DFT results

isotropic Eliashberg theory in PBEsol run on ScTi2N3 in P-3m1 finished: superconducting transition temperature from isotropic Eliashberg theory = 3.2 K